Q: What does r²SCAN give for MgHfO3 (R3c)?
A: The energy offset between the first and second valence bands is 0.00 eV.

Q: What does r2SCAN+rVV10 give for Tl<sub>6</sub>MgI<sub>2</sub>Br<sub>6</sub> (Fm-3m)?
A: The energy offset between the first and second valence bands is 0.00 eV.

Q: What does r2SCAN+rVV10 give for C<sub>25</sub>H<sub>28</sub>N<sub>2</sub>O<sub>12</sub>S<sub>2</sub> (P1)?
A: The energy offset between the first and second valence bands is 0.29 eV.

Task: estimate the r²SCAN result for KV<sub>2</sub>SbO<sub>8</sub> (Pnma).
Answer: energy offset between the first and second valence bands 0.00 eV

Q: What does r2SCAN+rVV10 give for C8H18O12U (P-1)?
A: The energy offset between the first and second valence bands is 0.00 eV.

Q: What does r²SCAN give for YWO<sub>4</sub>Br (C2/m)?
A: The energy offset between the first and second valence bands is 0.54 eV.

Q: What does r2SCAN+rVV10 give for Y<sub>7</sub>CoCl<sub>12</sub> (R-3)?
A: The energy offset between the first and second valence bands is 0.00 eV.

Q: What does r2SCAN+rVV10 give for C<sub>2</sub>H<sub>4</sub>LiO<sub>5</sub>P (P2<sub>1</sub>/c)?
A: The energy offset between the first and second valence bands is 0.00 eV.

Q: What does r²SCAN give for Suzuki phase Na<sub>6</sub>CdCl<sub>8</sub>?
A: The energy offset between the first and second valence bands is 0.00 eV.

Q: What does r2SCAN+rVV10 give for P<sub>2</sub>N<sub>7</sub>H<sub>12</sub>Cl (P-1)?
A: The energy offset between the first and second valence bands is 0.05 eV.

Q: What does r2SCAN+rVV10 give for Cs3Ge2Cl9 (P3m1)?
A: The energy offset between the first and second valence bands is 1.27 eV.

Task: estimate the r²SCAN result for Sc<sub>6</sub>PoO<sub>12</sub> (R-3).
Answer: energy offset between the first and second valence bands 0.11 eV

Task: estimate the r²SCAN result for TlAg<sub>2</sub>PO<sub>4</sub> (I222).
Answer: energy offset between the first and second valence bands 0.65 eV

Q: What does r²SCAN give for Na<sub>2</sub>Y<sub>2</sub>B<sub>2</sub>TeO<sub>10</sub> (P2<sub>1</sub>/c)?
A: The energy offset between the first and second valence bands is 0.00 eV.

Task: estimate the r2SCAN+rVV10 result for Tl2ZnSnS4 (I-42m).
Answer: energy offset between the first and second valence bands 1.03 eV

Task: estimate the r²SCAN result for rhombohedral RbKTi4(PO4)6 (R-3, No. 148).
Answer: energy offset between the first and second valence bands 0.03 eV